Computed values

With RPBE-D3//r²SCAN+rVV10, we obtain for the GeH4 + clean bixbyite In2O3(111) system (coverage 0.56 per nm², reacted: split into GeH3 (on O) and H (on O), 1 Ge-H bond opened) (remark: not checked against measurements; electrons probably enter the slab's conduction band, so it's sensitive to the cell and method; other products may be lower) an adsorption energy of the reacted state relative to the gas-phase molecule (negative if exothermic) of -0.80 eV.
Calculations on the gas-phase dissociative ionization e⁻ + AlMe3(OH2) → AlMe3 + H2O⁺ + 2 e⁻ with PBE0-D3(BJ)//ωB97X-D3(BJ) (remark: not checked against measurements) yield a thermochemical onset at 0 K of 13.04 eV.
With GGA-PBEsol, we obtain for a free-standing 0.8 nm thick (110) film of CoAl [Pm-3m] (4 atomic layers, with 8.9 H atoms/nm² adsorbed in an ordered layer on the top face, 300 K, current along [001]) (remark: not checked against measurements) a width-normalized ballistic conductance at ΔE_F = -0.2 eV of 9.74 G₀/nm, a width-normalized ballistic conductance at ΔE_F = -0.1 eV of 8.64 G₀/nm, a width-normalized ballistic conductance at ΔE_F = +0.1 eV of 6.09 G₀/nm and a width-normalized ballistic conductance at ΔE_F = +0.2 eV of 6.14 G₀/nm.
With scalar-relativistic PBE0, we obtain for an isolated pair of neutral B and Al atoms (lowest electronic state found, head-on collision, by centre-of-mass energy) (remark: not checked against measurements) a r_min(E = 1000 eV) of 0.2588 angstrom and a r_min(E = 3000 eV) of 0.1388 angstrom.
With PW6B95-D3(BJ)//ωB97X-D3(BJ), we obtain for MoOCl3 + AlI3 → MoOCl2I + AlClI2 (gas-phase ligand exchange) (remark: not checked against measurements) a ΔH_r(T = 298 K) of -21.4 kJ/mol.
With HSE, we obtain for interstitial Au in alpha-GeTe [R3m] (remark: a lower state may be missing; a further charge may be stable; this method missed its lab check) a highest stable defect charge state of 1 e and a q_min (lowest stable charge state) of 0.00 e.
With HSE06 on r²SCAN geometries, we obtain for an O atom (bonded to 3 Ga; 2.40 Å from the defect) at an O vacancy (charge 0; the missing O was bonded to 3 Ga; nearest metals Ga at 1.4 Å, Ga at 1.6 Å, Ga at 2.3 Å, Ga at 3.4 Å and Zn at 3.4 Å) in a-Ga-Zn-O (cation ratio Ga:Zn = 2:1) (remark: such values missed their lab check; a learned potential made the glass) an electric quadrupole coupling constant C_Q of the O-17 nucleus of 5.84 MHz.
With CCSD(T)//ωB97X-D3(BJ), we obtain for the gas-phase dissociative electron attachment e⁻ + SiMe2(SiMe3) → SiMe(SiMe3) + CH3⁻ (remark: not checked against measurements) a thermochemical onset at 0 K of 2.83 eV.
Calculations on an O atom (neighbours Ga at 1.87 Å (which has 4 O), Zn at 1.96 Å (4 O), In at 2.04 Å (5 O)) in amorphous InGaZnO4 of low density (5.24 g/cm³) (defect-free, quenched sample 3) with HSE06 ΔSCF on r²SCAN geometries (remark: not checked against measurements; a learned potential made the glass) yield an O 1s binding energy relative to the average for oxygen in the defect-free film of 0.00 eV.
Calculations on MoOCl4 adsorbed on a full inhibitor layer of acetic acid (bound by AcOH → C2H3O* + O* + ½ H2; 3.9 per nm²) on bare Mo(110) (1.54 nm² cell, gas at 10 Pa) with transition-state theory on optB88-vdW//r²SCAN+rVV10 (remark: not checked against measurements; with estimated vibrations) yield a log₁₀ of the equilibrium fractional surface coverage of the undissociated molecule at 400 °C, reactions excluded of -0.9.
Calculations on Ca-Ti co-doped wurtzite Al0.75Sc0.25N with 8.33% Ca and 8.33% Ti on the cation sites (stress-free, one quasi-random Al28Sc12Ti4Ca4N48 cell) with LDA (remark: not checked against measurements) yield an a lattice parameter of 3.287 angstrom and a lattice constant c of 4.927 angstrom.
With RPBE on rescaled r²SCAN geometries, we obtain for an unsupported Ø 0.47 nm nanowire with [110] axial orientation, made of cubic NiSi2 [Fm-3m] (5 atoms per repeat, as Ni2Si3) (remark: its moments gain little, and may vanish with more k-points) a maximum magnetic moment per atomic site of 0.16 μ_B, a lowest site magnetic moment (largest moment taken as positive) of 0.01 μ_B and a net total of the atom-resolved magnetic moments (5-atom cell) of 0.30 μ_B.
Calculations on an isolated pair of neutral Y and La atoms (lowest electronic state found, classical scattering by the repulsive part of the potential, by centre-of-mass energy) with scalar-relativistic CCSD(T) (remark: not checked against measurements) yield a transport cross section at 100 eV of 5.80 Å², a transport cross section at 300 eV of 3.61 Å² and a transport cross section at 1000 eV of 1.93 Å².
With LC-ωPBE-D3(BJ)/SMD//B3LYP-D4, we obtain for the aqueous-phase reaction of H2O with Si(SiH3)2(OH)-SiH3 (Si cluster model) that breaks the Si-Si bond (2 further explicit waters, in pure water, a second alternative to the lowest path found, direct path with no adduct) (remark: this method missed its lab check) a free energy of activation ΔG_act (25 °C, max. rise from reactants or any prior minimum) of 136.5 kJ/mol.
Calculations on the neutral complex [CrF2(OH)(H2O)3] in water (octahedral, quartet) with ωB97M-V/SMD//B3LYP-D4 with no outer waters yield an orbital energy of the HOMO of -9.732 eV, an E(LUMO) (may correspond to a diffuse state) of 0.564 eV, a Gibbs energy of solvation in a continuum solvent of -189.8 kJ/mol and a dipole moment of 10.16 D.
With r²SCAN on HSE06 geometries, we obtain for aluminum-site zirconium (Zr_Al) in α-Al2O3 [R-3c] (charge -1, spin 1, about C3 symmetry, nucleus: Zr with 6 O at 2.12 to 2.23 Å, part of the defect and with the most spin) an atomic spin population (Voronoi partitioning) of 1.319 electrons.